Compound	System	Theory	Remark	Mean reaction energy (from zero up to this coverage) [eV]
W(110) precovered with 0.5 ML O in threefold hollow sites (2×1), with 7.1 F/nm² then adsorbed	reaction F(g) → F(surface), 1.13 nm² cell	RPBE//r2SCAN+rVV10	r2SCAN+rVV10 missed its lab check; a rebuilt layer, which a real surface needn't reach	-4.17
Ge(100)-(2×1):Cl (one Cl per dimer atom) with 1.6 O per nm² adsorbed	reaction H2O(g) → O(surface) + H2(g), 1.28 nm² cell	RPBE//r2SCAN+rVV10	r2SCAN+rVV10 missed its lab check on metals; a rebuilt layer, which a real surface needn't reach	0.50